DFT results

Cs2CoRhS4 (Imm2); BEEF-vdW; density of states within about 0.4 eV of the Fermi level: 0.639 states/eV per atom; spin polarisation near the Fermi level: -28.48 %; largest spin moment on one atom: 1.232 μB
Y4Hf3ZrP4 (C2/m); DFT-r2SCAN; density of states within about 0.4 eV of the Fermi level: 0.804 states/eV per atom